bare Ti(0001), surface Ti atom (bonded to 9 Ti, and to Cl and Hf of the adsorbate; 0.1 Å above the adsorbate-free surface's top heavy atom; one of 4 alike) beside reacted HfCl4 (split into Cl2Hf (on Ti) and 2 × Cl (on Ti)), coverage 0.84 per nm² by PBEsol ΔSCF on r²SCAN+rVV10 geometries (remark: its lab check passed, but had no case like this; other products may be lower) → BE(Ti 2p3/2) relative to the Fermi edge with single-line experimental calibration 453.73 eV, Ti 2p3/2 binding energy shift relative to the substrate peak 0.00 eV
bare, unpassivated (001) surface of the C54 polymorph of TiSi2, surface Ti atom (bonded to 8 Si, and to C of the adsorbate; 0.1 Å below the adsorbate-free surface's top heavy atom; one of 2 alike) beside intact adsorbed CF, coverage = 0.64/nm2 by PBEsol ΔSCF on r²SCAN+rVV10 geometries (remark: its lab check passed, but had no case like this; the thin slab distorts; the surface is metastable, as it has a lower form; its calibration, in a metal, may not carry over; at best metastable, as a reacted form is lower) → BE(Ti 2p3/2) relative to the Fermi edge with single-line experimental calibration 453.76 eV
pristine TiN (100) facet, surface Ti atom (bonded to 5 N, and to N of the adsorbate; 0.2 Å above the adsorbate-free surface's top heavy atom) beside the adsorbed product of the step SiH3(NiPr2) → SiH3* + NiPr2*, coverage = 0.86/nm2 by RPBE ΔSCF on r²SCAN+rVV10 geometries (remark: its lab check passed, but had no case like this; its calibration, in a metal, may not carry over; the product may have lower forms) → BE(Ti 2p3/2) relative to the Fermi edge with single-line experimental calibration 455.25 eV
bare anatase TiO2(101), surface Ti atom (bonded to 5 O, and to F of the adsorbate; 0.8 Å below the adsorbate-free surface's top heavy atom) beside intact adsorbed HF, coverage 0.86 per nm² by HSE06 ΔSCF on r²SCAN+rVV10 geometries (remark: its lab check passed, but had no case like this; its calibration, in a metal, may not carry over; less sure for a transition metal in a compound) → Ti 2p3/2 binding energy (referenced to the vacuum level of the adsorbate-free surface, calibrated to one measured line) 463.69 eV